Simulation summary

crystal; symmetry; case; method; remark; ΔEf [eV]
TiMnO4; P21/c; neutral O vacancy defect (next to 1 Mn and 2 Ti), 36-atom cell, μi = μi(pure element); GGA-PBEsol; -; 3.6
V6RuPd; Pm-3; neutral Pd vacancy defect, 32-atom cell, μi = μi(pure element); MS-PBEl; doubtful: it includes the strain energy of another functional's geometry; 4.4
Hf4BN3; Pm-3m; neutral B vacancy, 32-atom cell, from the pure elements; HSE; doubtful: it includes the strain energy of another functional's geometry; 1.1
ordered Mg0.5Cd0.5S; Pmc21; neutral native Cd interstitial, 32-atom cell, μi = μi(pure element); GGA-PBEsol; -; 2.4
V6PdAl; Pm-3; neutral vanadium vacancy defect, 32-atom cell, μi = μi(pure element); r²SCAN; -; 2.4
ordered W1.5Mo0.5C; P2/m; neutral C vacancy defect (site 3 of 4), 36-atom cell, μi = μi(pure element); mBEEF; doubtful: it includes the strain energy of another functional's geometry; 0.7
ScAgZrSe4; Imma; neutral Sc vacancy defect, 28-atom cell, μi = μi(pure element); MS1; doubtful: it includes the strain energy of another functional's geometry; 6.9
ordered In0.75Al0.25P0.75As0.25; Cm; neutral F at an interstitial site, 32-atom cell, μi = μi(pure element); r²SCAN; -; -2.4